Q: What does DFT (r2SCAN) give for SrPt2Al2 (I4/mmm)?
A: The strain at the best match to diamond(001) that keeps its symmetry is 14.9 %, the smallest cell that fits diamond(001) within 2% is 158 Å², the strain at the best simple match to diamond(001) that keeps its symmetry is 14.9 % and the strain at the best simple match to diamond(001) is 14.9 %.

Task: estimate the DFT (r2SCAN) result for the zirconium tantalum nitride ZrTa2N (P4/nmm).
Answer: strain at the best match to diamond(001) that keeps its symmetry 7.1 %, smallest cell that fits diamond(001) within 2% 57 Å², strain at the best simple match to diamond(001) that keeps its symmetry 7.1 % and strain at the best simple match to diamond(001) 7.1 %